First-principles data

We ran r2SCAN+SOC on the tetragonal MoCuAl$_{4}$ (101) surface [P4/mmm] (d$_{slab}$ = 10.1 Å) and found that its work function is 4.41 eV.